formula & symmetry & functional & formation energy per atom [eV atom⁻¹] \\
\hline
orthorhombic Hg3Tl2S2 & Cmmm & r2SCAN+rVV10 & -0.16 \\
monoclinic Sr3Pt3Ga & C2/m & r2SCAN & -0.90 \\
rhombohedral KIn2PuBr6 & R3 & r2SCAN+rVV10 & -1.43 \\
monoclinic C16H19NO4 & P2_1 & r2SCAN+rVV10 & -0.20 \\
hexagonal Y6NiAl2 & P-62m & r2SCAN & -0.30 \\
triclinic C18H15Cl3O2 & P-1 & r2SCAN+rVV10 & -0.16 \\
orthorhombic Zr2Ni3Pt3 & Pmmm & r2SCAN & -0.79 \\
monoclinic Sc8CuAg2 & C2/m & r2SCAN & -0.12 \\
trigonal PbPa2Se6 & P-31m & r2SCAN+rVV10 & -1.27 \\
orthorhombic Sn4Sb2TeSe & Fmm2 & r2SCAN+rVV10 & -0.16 \\
trigonal Zr3AuCN & P-3m1 & r2SCAN & -1.15 \\
cubic ScCoNiIn & F-43m & r2SCAN & -0.37 \\
monoclinic C7H7AsO4 & P2_1/c & r2SCAN+rVV10 & -0.47 \\
monoclinic Y5ZrSb6 & C2/m & r2SCAN+rVV10 & -1.29 \\
tetragonal MgTiIrIn & P4mm & r2SCAN & -0.54 \\
hexagonal MgNi6Sn & P-6m2 & r2SCAN & -0.08 \\
hexagonal La6IrIn2 & P-62m & r2SCAN & -0.54 \\
Y4US7 & Cm & r2SCAN & -2.27 \\
orthorhombic Ca2Co5C4 & Fmmm & r2SCAN & 0.05 \\
MoNi3Pt2 & C2/m & r2SCAN & -0.11 \\
LaMnN3 & Cmcm & r2SCAN & -0.78 \\
Au2GeTe2 & P21/c & r2SCAN+rVV10 & 0.04 \\
tetragonal Ca2Pt5Cu2In & P4/mbm & r2SCAN & -0.70 \\
triclinic ZnNiP2O7 & P-1 & r2SCAN+U & -2.18 \\
tetragonal SrHg2F8 & I422 & r2SCAN & -2.07 \\
AgMn2Cl6 & P-31m & r2SCAN+U & -1.25 \\
monoclinic Sr2CuGe & P2_1/m & r2SCAN & -0.39 \\
orthorhombic Ba2Ni2Cu & Immm & r2SCAN & 0.09 \\
rhombohedral Hf2Ir3Sn2 & R3m & r2SCAN & -0.74 \\
hexagonal La5Sn3Se & P6_3/mcm & r2SCAN & -1.24 \\
orthorhombic Nd3Mn4Sn4 & Immm & r2SCAN & -0.54 \\
cubic TiNiPtGa & F-43m & r2SCAN & -0.69 \\